formula  experimental value  method  remark  result
film of hexagonal NbSe2(0001) on loellingite FeAs2(010), coincidence cell 2  -  r2SCAN+rVV10 with HSE06 band edges  this method failed a lab check: a barrier's change between two metals on one substrate  electron barrier 0.406 eV; hole barrier 0.918 eV
film of β-Mo2N(101) on rhombohedral B6As(10-11)  -  r2SCAN+rVV10 with HSE06 band edges  this method failed a lab check: a barrier's change between two metals on one substrate  electron barrier 1.44 eV; hole barrier 1.95 eV
film of bcc Nb(110) on orthorhombic Cs2S3(110)  -  r2SCAN+rVV10 with HSE06 band edges  this method failed a lab check: a barrier's change between two metals on one substrate  electron barrier 1.91 eV; hole barrier 0.506 eV
film of face-centered cubic Ag(111) on cubic CaF2(111)  -  r2SCAN+rVV10 with HSE06 band edges  this method failed a lab check: a barrier's change between two metals on one substrate  electron barrier 3.64 eV; hole barrier 5.85 eV
GaN with an a-Ga0.9Hf0.1O1.13N0.28 overlayer  -  r2SCAN with hybrid band edges  a learned potential made the glass; this method failed a lab check: barrier for electrons  electron barrier 0.356 eV
Fm-3m ScAs(100) on R3m MoS2(0001)  -  r2SCAN+rVV10 with HSE06 band edges  this method failed a lab check: a barrier's change between two metals on one substrate  electron barrier 0.309 eV; hole barrier 1.10 eV
film of tetragonal Zr5Te4(100) on β-YSF(0001)  -  r2SCAN+rVV10 with HSE06 band edges  this method failed a lab check: a barrier's change between two metals on one substrate  electron barrier 0.367 eV; hole barrier 3.17 eV
Rh on InGaAs2(001)  -  r2SCAN with HSE06 band edges  this method failed a lab check: a barrier's change between two contacts on one III–V crystal; this method failed a lab check: a barrier's change between two nitrides or other such compounds on Si or Ge  electron barrier 0.0788 eV; hole barrier 0.440 eV
YAs on a Si(100) substrate  -  r2SCAN with HSE06 band edges  this method failed a lab check: a barrier's change between two nitrides or other such compounds on Si or Ge  electron barrier 0.220 eV; hole barrier 0.899 eV
Fm-3m Ag(110) on Pnma SrY2O4(001)  -  r2SCAN+rVV10 with HSE06 band edges  this method failed a lab check: a barrier's change between two metals on one substrate  electron barrier 2.19 eV; hole barrier 3.11 eV
Sn on an InGaP2(110) substrate  -  r2SCAN with HSE06 band edges  this method failed a lab check: a barrier's change between two contacts on one III–V crystal; this method failed a lab check: a barrier's change between two nitrides or other such compounds on Si or Ge  electron barrier 0.874 eV; hole barrier 0.859 eV
Ag on a BeTe(001) substrate  -  r2SCAN with HSE06 band edges  this method failed a lab check: a barrier's change between two contacts on one III–V crystal; this method failed a lab check: a barrier's change between two nitrides or other such compounds on Si or Ge  electron barrier 1.95 eV; hole barrier 0.455 eV
film of rhombohedral Ni3Se2(01-12) on cubic BAs(110)  -  r2SCAN+rVV10 with HSE06 band edges  this method failed a lab check: a barrier's change between two metals on one substrate  electron barrier 1.33 eV; hole barrier 0.425 eV
film of hexagonal Ru(0001) on cubic GaAs(111)B  Ru on GaAs: Schottky barrier for electrons = 0.86 eV (film, 1e+16 carriers per cm³, MOCVD-grown GaAs, metal deposited in UHV, I-V)  r2SCAN+rVV10 with HSE06 band edges  this method failed a lab check: a barrier's change between two metals on one substrate  electron barrier 0.700 eV; hole barrier 0.606 eV
film of tetragonal Hf3Ge(110) on monoclinic PrNbO4(010)  -  r2SCAN+rVV10 with HSE06 band edges  this method failed a lab check: a barrier's change between two metals on one substrate; 4f levels left out  electron barrier 0.941 eV; hole barrier 4.30 eV
film of hexagonal WN(10-10) on tetragonal ZnF2(110)  -  r2SCAN+rVV10 with HSE06 band edges  this method failed a lab check: a barrier's change between two metals on one substrate  electron barrier 1.52 eV; hole barrier 4.63 eV